First-principles data

Compound & Space group & System & Theory & Density of states within about 0.2 eV of the Fermi level [states/eV per atom] & Spin polarisation near the Fermi level [%] & Largest spin moment on one atom [μB] \\
\hline
VSnS4 & P2/m & sheet, 2 layers & PBE+D3(BJ) & 0.375 & 70.82 & 0.830 \\